Calculated properties

NbMoSi(001) surface (space group No. 62), film thickness 16.1 Å
functional: PBEsol
surface energy: 2.66 J/m2

YNi₂Cu₄(101) surface (space group No. 139), film thickness 7.6 Å
functional: mBEEF
remark: doubtful: it includes the strain energy of another functional's geometry
surface energy: 1.61 J/m2